Calculated properties

| crystal | space group | case | theory | remark | result |
|---|---|---|---|---|---|
| half-Heusler BiPdLa | - | tin substitutional on bismuth (Sn_Bi), in the growth limit that most favours this defect | r2SCAN+rVV10 with HSE06 band edges | - | charge-state 0 formation energy (E_F at the VB maximum) 0.20 eV; charge-state -1 formation energy (E_F at the VB maximum) 0.21 eV |
| Cd2MgS3 | #44 | vacancy on the magnesium sublattice (V_Mg) | HSE06 | further charges may be stable | (4+/2+) level relative to the valence band maximum 0.23 eV; (4+/2+) level's depth below the conduction band minimum 2.55 eV; (2+/0) level relative to the valence band maximum 1.09 eV; (2+/0) level's depth below the conduction band minimum 1.69 eV; (0/2−) level relative to the valence band maximum 1.34 eV; (0/2−) level's depth below the conduction band minimum 1.43 eV |
| Hg2(H4TeO6)(H6TeO6)·2H2O | P-1 | (010) surface, ending in O over H (out of HO), H, O (out of HO), O, H (out of HO), H2Te, O (out of HO) and O, from the bulk band edges | HSE06 | - | electron affinity 2.69 eV |
| B20 MnGe | - | dilute boron substitutional on germanium (B_Ge) | r²SCAN | - | solution energy E_sol at solute saturation 1.95 eV; misfit volume ΔV -10.1 Å³ per solute atom; solute magnetic moment 0.1 Bohr magnetons |
| Bi3SbTe6 | #11 | (10-1) surface plane, Te termination above Bi, from the bulk band edges | r2SCAN+rVV10 | - | ionization energy 5.23 eV |
| Sr4Ti5Si4O22 | C2/m | (20-1) surface, ending in half a plane of O over Sr and O, from the bulk band edges | HSE06 | - | ionization energy 6.32 eV |
| ZnMgSe2 | #26 | (010) surface plane, ZnSe termination above MgSe, from the bulk band edges | HSE06 | - | electron affinity 3.85 eV |
| LaAs2 | Cc | Si on As's site, site 4a at 0.32 0.37 0.97, in the growth that favours it most | r2SCAN with HSE06 band edges | - | charge-state -1 formation energy (E_F at the VB maximum) 1.92 eV |